First-principles data

Q: What does the Bethe-Salpeter equation (on r²SCAN's bands) give for yttrium gallium oxide (Y4Ga4O11) (P1, No. 1)?
A: The BSE binding energy of the lowest singlet exciton is 0.467 eV, the energy of the lowest singlet exciton relative to the lowest triplet is 473.2 meV, the f_osc (first bright exciton, optimal polarization) is 4.9 per nm³, the total oscillator strength density of the lowest-lying bright exciton is 1.62 per nm³, the splitting between the lowest singlet and the first non-dark singlet is 0.000 meV and the splitting between the lowest singlet and the lowest bright exciton is 0.000 meV.

Q: What does the Bethe-Salpeter equation (on r²SCAN's bands) give for Rb2Se2O5 (C2221)?
A: The BSE binding energy of the lowest singlet exciton is 1.097 eV, the splitting between the lowest singlet and the lowest bright exciton is 0.000 meV, the splitting between the lowest singlet and the first non-dark singlet is 0.000 meV, the total oscillator strength density of the lowest-lying bright exciton is 1.26 per nm³, the f_osc (first bright exciton, optimal polarization) is 3.8 per nm³ and the energy of the lowest singlet exciton relative to the lowest triplet is 610.3 meV.

Q: What does the Bethe-Salpeter equation (on r²SCAN's bands) give for (CH3NH3)2ZnBr4 (Cmce, No. 64)?
A: The BSE binding energy of the lowest singlet exciton is 0.922 eV, the splitting between the lowest singlet and the lowest bright exciton is 237 meV, the splitting between the lowest singlet and the first non-dark singlet is 237 meV, the total oscillator strength density of the lowest-lying bright exciton is 0.67 per nm³, the f_osc (first bright exciton, optimal polarization) is 2.02 per nm³ and the energy of the lowest singlet exciton relative to the lowest triplet is 182.3 meV.

Q: What does the Bethe-Salpeter equation (on r²SCAN's bands) give for α-Si3N4 (P31c)?
A: The BSE binding energy of the lowest singlet exciton is 0.651 eV, the energy of the lowest singlet exciton relative to the lowest triplet is 133.0 meV, the f_osc (first bright exciton, optimal polarization) is 0.2 per nm³, the total oscillator strength density of the lowest-lying bright exciton is 0.14 per nm³, the splitting between the lowest singlet and the first non-dark singlet is 383 meV and the splitting between the lowest singlet and the lowest bright exciton is 451 meV.
In experiments on Si3N4 (γ (spinel type), Fd-3m), the exciton binding energy is 0.6 eV.

Q: What does the Bethe-Salpeter equation (on r²SCAN's bands) give for BaGeTeO6 (P-6c2, No. 188)?
A: The BSE binding energy of the lowest singlet exciton is 1.025 eV, the energy of the lowest singlet exciton relative to the lowest triplet is 285.1 meV, the f_osc (first bright exciton, optimal polarization) is 0.7 per nm³, the total oscillator strength density of the lowest-lying bright exciton is 0.46 per nm³, the splitting between the lowest singlet and the first non-dark singlet is 10 meV and the splitting between the lowest singlet and the lowest bright exciton is 460 meV.

Task: estimate the the Bethe-Salpeter equation (on r²SCAN's bands) result for potassium thulium sulfide (KTmS2) (R-3m, No. 166).
Answer: BSE binding energy of the lowest singlet exciton 0.494 eV, energy of the lowest singlet exciton relative to the lowest triplet 144.0 meV, f_osc (first bright exciton, optimal polarization) 0.3 per nm³, total oscillator strength density of the lowest-lying bright exciton 0.18 per nm³, splitting between the lowest singlet and the first non-dark singlet 0.000 meV and splitting between the lowest singlet and the lowest bright exciton 0.000 meV

Task: estimate the the Bethe-Salpeter equation (on r²SCAN's bands) result for lithium samarium telluride (LiSmTe2) (R-3m, No. 166).
Answer: BSE binding energy of the lowest singlet exciton 0.168 eV, f_osc (first bright exciton, optimal polarization) 0.56 per nm³, total oscillator strength density of the lowest-lying bright exciton 0.37 per nm³, splitting between the lowest singlet and the first non-dark singlet 0.000 meV and splitting between the lowest singlet and the lowest bright exciton 0.000 meV

Q: What does the Bethe-Salpeter equation (on r²SCAN's bands) give for praseodymium gallium oxide (Pr3GaO6) (Cmc21, No. 36)?
A: The BSE binding energy of the lowest singlet exciton is 0.475 eV, the energy of the lowest singlet exciton relative to the lowest triplet is 145.6 meV and the splitting between the lowest singlet and the first non-dark singlet is 0.000 meV.

Task: estimate the the Bethe-Salpeter equation (on r²SCAN's bands) result for SiO2 (I-42d, No. 122).
Answer: BSE binding energy of the lowest singlet exciton 1.374 eV, energy of the lowest singlet exciton relative to the lowest triplet 260.4 meV, splitting between the lowest singlet and the first non-dark singlet 856 meV and splitting between the lowest singlet and the lowest bright exciton 1231 meV
Experimentally, SiO2 (α-quartz, P3121) has an exciton binding energy of 0.6 eV (single crystal, approximate, absorption edge minus first exciton peak).

Task: estimate the the Bethe-Salpeter equation (on r²SCAN's bands) result for MgAl2O4 spinel (Fd-3m).
Answer: BSE binding energy of the lowest singlet exciton 0.605 eV, energy of the lowest singlet exciton relative to the lowest triplet 96.5 meV, f_osc (first bright exciton, optimal polarization) 8.38 per nm³, total oscillator strength density of the lowest-lying bright exciton 8.38 per nm³, splitting between the lowest singlet and the first non-dark singlet 0.000 meV and splitting between the lowest singlet and the lowest bright exciton 0.000 meV

Q: What does the Bethe-Salpeter equation (on r²SCAN's bands) give for M'-type TaYO4?
A: The BSE binding energy of the lowest singlet exciton is 1.305 eV, the splitting between the lowest singlet and the first non-dark singlet is 0.000 meV and the energy of the lowest singlet exciton relative to the lowest triplet is 125.8 meV.

Q: What does the Bethe-Salpeter equation (on r²SCAN's bands) give for rubidium sodium thulium chloride (Rb2NaTmCl6) (Fm-3m, No. 225)?
A: The BSE binding energy of the lowest singlet exciton is 1.877 eV, the energy of the lowest singlet exciton relative to the lowest triplet is 221.9 meV, the f_osc (first bright exciton, optimal polarization) is 4.0 per nm³, the total oscillator strength density of the lowest-lying bright exciton is 4.00 per nm³, the splitting between the lowest singlet and the first non-dark singlet is 436 meV and the splitting between the lowest singlet and the lowest bright exciton is 436 meV.

Q: What does the Bethe-Salpeter equation (on r²SCAN's bands) give for sodium titanium oxide (Na2Ti6O13) (C2/m, No. 12)?
A: The BSE binding energy of the lowest singlet exciton is 0.949 eV, the energy of the lowest singlet exciton relative to the lowest triplet is 132.8 meV, the f_osc (first bright exciton, optimal polarization) is 4.7 per nm³, the total oscillator strength density of the lowest-lying bright exciton is 1.58 per nm³, the splitting between the lowest singlet and the first non-dark singlet is 0.000 meV and the splitting between the lowest singlet and the lowest bright exciton is 0.000 meV.

Q: What does the Bethe-Salpeter equation (on r²SCAN's bands) give for Mg2PtO4 (P4322)?
A: The BSE binding energy of the lowest singlet exciton is 1.306 eV, the energy of the lowest singlet exciton relative to the lowest triplet is 394.3 meV, the f_osc (first bright exciton, optimal polarization) is 0.2 per nm³, the total oscillator strength density of the lowest-lying bright exciton is 0.16 per nm³, the splitting between the lowest singlet and the first non-dark singlet is 221 meV and the splitting between the lowest singlet and the lowest bright exciton is 1250 meV.

Q: What does the Bethe-Salpeter equation (on r²SCAN's bands) give for hexagonal perovskite Nb4Ba5O15?
A: The BSE binding energy of the lowest singlet exciton is 0.691 eV, the energy of the lowest singlet exciton relative to the lowest triplet is 153.0 meV, the f_osc (first bright exciton, optimal polarization) is 0.2 per nm³, the total oscillator strength density of the lowest-lying bright exciton is 0.16 per nm³, the splitting between the lowest singlet and the first non-dark singlet is 106 meV and the splitting between the lowest singlet and the lowest bright exciton is 106 meV.

Task: estimate the the Bethe-Salpeter equation (on r²SCAN's bands) result for cesium magnesium iodide (Cs4MgI6) (Im-3m, No. 229).
Answer: BSE binding energy of the lowest singlet exciton 0.841 eV, energy of the lowest singlet exciton relative to the lowest triplet 207.4 meV and splitting between the lowest singlet and the first non-dark singlet 0.000 meV